Compound  Case  Theory  Remark  Result
AlN(10-10), with one OH on each top Al and one H on each top N  etch step *Al + *OH + HF(g) → *Al-F + H2O(g) (HF turning OH into H2O), 0.93 nm² cell  RPBE//r²SCAN+rVV10  not checked against measurements; the surface is metastable, as it has a lower form  adsorption energy before reaction (negative if bound) -0.41 eV; reaction energy (from the separated reactants to the separated products) -0.51 eV; reaction energy (from the separated reactants to the separated products, at the best site found) -0.51 eV; reaction energy (from the separated reactants to the adsorbed products, before desorption) -0.20 eV; desorption energy of the gaseous product -0.30 eV
bare Mo(110)  reaction MoCl5 → MoCl4* + Cl* at a full inhibitor layer of ethanethiol (bound by EtSH → C2H5S* + ½ H2; 5.9 per nm²), 1.54 nm² cell  rev-vdW-DF2//r²SCAN+rVV10  not checked against measurements; the inhibitors move aside, over an unknown barrier  reaction energy (from the separated reactants to the adsorbed products) -1.41 eV
pair of neutral Co and Pb atoms in vacuum  pair energy minus the sum of the isolated-atom energies, lowest state found  scalar-relativistic r²SCAN  not checked against measurements; r2SCAN's free Co atom has a configuration that isn't the lowest in CCSD(T); lacks spin-orbit coupling, which matters here  interaction energy (1.6 Å apart) 12.42 eV; interaction energy (1.8 Å apart) 3.347 eV; interaction energy (2 Å apart) -0.427 eV; interaction energy (2.2 Å apart) -1.857 eV
amorphous TiO2 with 4.1 OH per nm²  reaction O-[C4H12NSi]* + HfCl4 → O-HfCl3* + [C4H12NSi]Cl* at a full inhibitor layer of bis(dimethylamino)dimethylsilane (bound by SiMe2(NMe2)2 + H* → SiC4H12N* + C2H7N; 2.0 per nm²), 1.46 nm² cell, gas at 10 Pa  transition-state theory on optB88-vdW//r²SCAN+rVV10  not checked against measurements; one patch of a glass that a learned potential made; with estimated vibrations  log10 of the rate constant of the reaction from the adsorbed state in s⁻¹ (250 °C) 3.7
decomposition of SiClI3* into SiI3* and Cl* over Si/Ti-terminated TiSi2(131) in the C54 phase (lattice constants ordered a < b < c)  -  optB88-vdW//rev-vdW-DF2  the same calculation in rev-vdW-DF2 missed its lab check; it probably has a faster way to split; only an estimate, as no saddle converged; a reactant or product has no intact minimum  energy of the transition state relative to the gas-phase reactant -2.60 eV
amorphous SiO2 with 4.1 OH per nm²  reaction CH3O3S* + H2 → MeSO3H + H* at a full inhibitor layer of methanesulfonic acid (bound by MeSO3H + OH* → CH3SO3* + H2O; 3.4 per nm²), 1.45 nm² cell, gas at 10 Pa  transition-state theory on ωB97M-V//r²SCAN+rVV10  r2SCAN+rVV10 missed its lab check on layers' densities and losses; one patch of a glass that a learned potential made; the loss may only thin the layer; the slab has a lower form  log10 of the net rate per site in s⁻¹, ignoring competing reactions (150 °C) -20.0; log10 of the net rate per site in s⁻¹, ignoring competing reactions (250 °C) -15.8; log10 of the net rate per site in s⁻¹, ignoring competing reactions (350 °C) -12.9; log10 of the net rate per site in s⁻¹, ignoring competing reactions (450 °C) -10.8
amorphous Si3N4 with 4.3 NH2 and 4.3 NH per nm²  reaction [C4H11O3Si]* + Ru(tmm)(CO)3 → [C4H11O3Si]Ru(tmm)(CO)2* + CO (Ru(tmm)(CO)3 = tricarbonyl(trimethylenemethane)ruthenium) at a full inhibitor layer of butyltrihydroxysilane (bound by Si(nBu)(OH)3 + NH2* → SiC4H11O3* + NH3; 3.4 per nm²), 1.16 nm² cell, gas at 10 Pa  transition-state theory on rev-vdW-DF2//r²SCAN+rVV10  not checked against measurements; its edge-sharing tetrahedra may be unusually reactive; one patch of a glass that a learned potential made; the slab has a lower form; with estimated vibrations  Arrhenius activation energy of the reaction from the adsorbed state (250 °C) 2.13 eV; log10 of the rate constant of the reaction from the adsorbed state in s⁻¹ (250 °C) -7.1; log10 of the reverse rate constant in s⁻¹ (250 °C) 10.2; log10 of the reaction probability per collision (250 °C) -21.2
gas-phase dissociative ionization e⁻ + BuPO3H2 → CH2CH2P(O)(OH)2 + C2H5⁺ + 2 e⁻  parent molecule: butylphosphonic acid  B2GP-PLYP-D3(BJ)//ωB97X-D3(BJ)  not checked against measurements  thermochemical threshold energy at 0 K 11.73 eV